DFT results

Fe2TiO5 (ferric titanate) (Cmc21), ε_[100] = +3%, uniaxial | rigid-ion Morse (force field) | E(ε) − E(0): 6.887 meV per atom | σ (uniaxial, tension positive): 6.552 GPa
Hf2Ta2NbC5 (R-3m), +2% biaxial strain in the (0001) plane | SevenNet-l3i5 (machine-learned potential) | E(ε) − E(0): 14.04 meV per atom | mean in-plane normal stress in the tension-positive convention: 9.372 GPa
SrHfCu10 (P6/mmm), +1.5% biaxial strain in the (10-10) plane, other dimensions held | LDA | E(ε) − E(0): 6.013 meV per atom | mean in-plane normal stress in the tension-positive convention: 4.538 GPa
BC2N (Pmm2), biaxially strained by -2.25% in the (100) plane | SevenNet-0+D3(BJ) (machine-learned potential) | E(ε) − E(0): 16.64 meV per atom | mean in-plane normal stress in the tension-positive convention: -21.13 GPa
ZrTiV2Co4Si4 (Pm), +2% equibiaxial strain in (001), other strain components zero | PET-OMat-S (machine-learned potential) | E(ε) − E(0): 12.41 meV per atom | mean in-plane normal stress in the tension-positive convention: 7.350 GPa
Ba3ZrTi2O9 (P4/mmm), biaxially strained by -0.5% in the (001) plane | PET-MAD-S 1.6 (machine-learned potential) | E(ε) − E(0): 0.722 meV per atom | mean in-plane normal stress in the tension-positive convention: -1.736 GPa
ScSbSe2Te (R3m), ε_[1-100] = +1.5%, uniaxial | MACE-MPA-0+D3(BJ) (machine-learned potential) | E(ε) − E(0): 0.910 meV per atom | σ (uniaxial, tension positive): 0.745 GPa
TiSi3O8 (P3m1), +4.5% equibiaxial strain in (10-10), other strain components zero | SevenNet-l3i5 (machine-learned potential) | E(ε) − E(0): 62.41 meV per atom | mean in-plane normal stress in the tension-positive convention: 10.74 GPa
Mo2SSe3, two-dimensional structure, +2% uniaxial strain along the shortest lattice vector | GFN1-xTB (tight binding) | E(ε) − E(0): 2.870 meV per atom | uniaxial stress (tension positive): 1.392 N/m
ZrSiC2 (R3m), ε_[0001] = +2.25%, uniaxial | WC | E(ε) − E(0): 6.116 meV per atom | σ (uniaxial, tension positive): 6.838 GPa
SrGaGeH (P3m1), biaxially strained by -2% in the (10-10) plane | PBEsol | E(ε) − E(0): 5.174 meV per atom | mean in-plane normal stress in the tension-positive convention: -2.254 GPa
Sc3AlN4 (R-3m), +2% uniaxial strain along [11-20] | PET-OMAD-S (machine-learned potential) | E(ε) − E(0): 4.715 meV per atom | σ (uniaxial, tension positive): 7.075 GPa
CdZnSSe (P3m1), [0001]–[11-20] shear strain: +2.25% | PET-MAD-S 1.6 (machine-learned potential) | E(ε) − E(0): 0.636 meV per atom | σ_shear: 0.381 GPa
Mg2AsI (R3m), biaxially strained by +1.5% in the (0001) plane | LDA | E(ε) − E(0): 3.497 meV per atom | mean in-plane normal stress in the tension-positive convention: 1.192 GPa
WMo2Si6 (C222), ε_[100] = -1%, uniaxial | PET-MAD-S 1.6 (machine-learned potential) | E(ε) − E(0): 1.508 meV per atom | σ (uniaxial, tension positive): -3.677 GPa
Mg4HfTiO8 (P2221), +0.8% biaxial strain in the (001) plane | SevenNet-0 (machine-learned potential) | E(ε) − E(0): 0.865 meV per atom | mean in-plane normal stress in the tension-positive convention: 1.482 GPa